DFT results

At the r2SCAN+rVV10 level, a free-standing (111) film of 4 cation layers cut from cubic P-43m HfO2 (bare, held to its symmetry) (remark: not checked against measurements; keeps its phase only while its symmetry is held) shows a mean cation Bader charge in cation layer 1 (counted from the face with the higher vacuum level) of 2.67 e, a mean cation Bader charge in cation layer 2 (counted from the face with the higher vacuum level) of 2.69 e, a mean cation Bader charge in cation layer 3 (counted from the face with the higher vacuum level) of 2.69 e and a mean cation Bader charge in cation layer 4 (counted from the face with the higher vacuum level) of 2.67 e.

At the r2SCAN+rVV10 level, a free-standing (100) film of 3 cation layers cut from polar orthorhombic (Pca21) ZrO2 (polar axis c, bare) (remark: not checked against measurements; the film left that phase as it relaxed, and what it became depends on the search) shows a mean cation Bader charge in cation layer 1 (counted from the surface, mean of both faces) of 2.60 e and a mean cation Bader charge in cation layer 2 (counted from the surface, mean of both faces) of 2.66 e.

At the r2SCAN+rVV10 level, a freestanding (100)-oriented rutile SnO2 (P42/mnm) film 6 cation layers thick (pristine surface) (remark: not checked against measurements) shows a mean cation Bader charge in cation layer 1 (counted from the surface, mean of both faces) of 2.45 e, a mean cation Bader charge in cation layer 2 (counted from the surface, mean of both faces) of 2.59 e and a mean cation Bader charge in cation layer 3 (counted from the surface, mean of both faces) of 2.60 e.

According to r2SCAN+rVV10, a freestanding (011)-oriented monoclinic Hf0.5Zr0.5O2 (P21/c) thin film with a thickness of 8 cation layers (alternating Hf and Zr planes, 1 H2O adsorbed per 38 Å² cell on each surface) (remark: not checked against measurements) has a mean cation Bader charge in cation layer 1 (counted from the surface, mean of both faces) of 2.65 e, a mean cation Bader charge in cation layer 2 (counted from the surface, mean of both faces) of 2.66 e, a mean cation Bader charge in cation layer 3 (counted from the surface, mean of both faces) of 2.66 e and a mean cation Bader charge in cation layer 4 (counted from the surface, mean of both faces) of 2.66 e.

At the r2SCAN+rVV10 level, a freestanding (0001)-oriented α-Al2O3 (corundum structure, R-3c) film 8 cation layers thick (hkl in the 4.8 × 4.8 × 13.0 Å cell setting, 2 HF/20 Å² adsorbed on each face) (remark: not checked against measurements; sensitive to the arrangement of H) shows a mean cation Bader charge in cation layer 1 (counted from the face with the higher vacuum level) of 2.52 e, a mean cation Bader charge in cation layer 2 (counted from the face with the higher vacuum level) of 2.52 e, a mean cation Bader charge in cation layer 3 (counted from the face with the higher vacuum level) of 2.52 e, a mean cation Bader charge in cation layer 4 (counted from the face with the higher vacuum level) of 2.52 e, a mean cation Bader charge in cation layer 5 (counted from the face with the higher vacuum level) of 2.52 e and a mean cation Bader charge in cation layer 6 (counted from the face with the higher vacuum level) of 2.52 e.

At the r2SCAN+rVV10 level, brookite TiO2(010) (Pbca, free-standing slab, 8 cation layers) (hkl relative to a 9.2 Å × 5.4 Å × 5.1 Å cell, unpassivated) (remark: not checked against measurements) shows a mean cation Bader charge in cation layer 1 (counted from the surface, mean of both faces) of 2.26 e, a mean cation Bader charge in cation layer 2 (counted from the surface, mean of both faces) of 2.33 e, a mean cation Bader charge in cation layer 3 (counted from the surface, mean of both faces) of 2.35 e and a mean cation Bader charge in cation layer 4 (counted from the surface, mean of both faces) of 2.35 e.

According to r2SCAN+rVV10, a (0001)-cut slab of B4 (wurtzite, P63mc) AlN with 10 cationic layers and vacuum on both sides (pristine surface) (remark: not checked against measurements) has a mean cation Bader charge in cation layer 1 (counted from the polarization's positive face) of 2.04 e, a mean cation Bader charge in cation layer 2 (counted from the polarization's positive face) of 2.42 e, a mean cation Bader charge in cation layer 3 (counted from the polarization's positive face) of 2.42 e, a mean cation Bader charge in cation layer 4 (counted from the polarization's positive face) of 2.42 e, a mean cation Bader charge in cation layer 5 (counted from the polarization's positive face) of 2.42 e and a mean cation Bader charge in cation layer 6 (counted from the polarization's positive face) of 2.42 e.

According to r2SCAN+rVV10, a (10-10)-cut slab of B4 (wurtzite, P63mc) ZnO with 6 cationic layers and vacuum on both sides (double-sided adsorption, 1 NH3 per side per (2×1) cell of 34 Å²) (remark: not checked against measurements; sensitive to the arrangement of H) has a mean cation Bader charge in cation layer 1 (counted from the face with the higher vacuum level) of 1.24 e, a mean cation Bader charge in cation layer 2 (counted from the face with the higher vacuum level) of 1.26 e, a mean cation Bader charge in cation layer 3 (counted from the face with the higher vacuum level) of 1.27 e, a mean cation Bader charge in cation layer 4 (counted from the face with the higher vacuum level) of 1.27 e, a mean cation Bader charge in cation layer 5 (counted from the face with the higher vacuum level) of 1.26 e and a mean cation Bader charge in cation layer 6 (counted from the face with the higher vacuum level) of 1.24 e.

According to r2SCAN+rVV10, a free-standing (100) film of 6 cation layers cut from body-centred tetragonal (P42/mnm) GaN (hkl relative to a 5.5 Å × 5.5 Å × 3.2 Å cell, unpassivated) (remark: not checked against measurements) has a mean cation Bader charge in cation layer 1 (counted from the surface, mean of both faces) of 1.60 e, a mean cation Bader charge in cation layer 2 (counted from the surface, mean of both faces) of 1.63 e and a mean cation Bader charge in cation layer 3 (counted from the surface, mean of both faces) of 1.63 e.

At the r2SCAN+rVV10 level, a free-standing rock-salt (Fm-3m) MgO(110) slab with 10 cation layers (double-sided adsorption, 1 NH3 per side per (2×2) cell of 50 Å²) (remark: not checked against measurements) shows a mean cation Bader charge in cation layer 1 (counted from the surface, mean of both faces) of 1.65 e, a mean cation Bader charge in cation layer 2 (counted from the surface, mean of both faces) of 1.66 e, a mean cation Bader charge in cation layer 3 (counted from the surface, mean of both faces) of 1.67 e, a mean cation Bader charge in cation layer 4 (counted from the surface, mean of both faces) of 1.67 e and a mean cation Bader charge in cation layer 5 (counted from the surface, mean of both faces) of 1.67 e.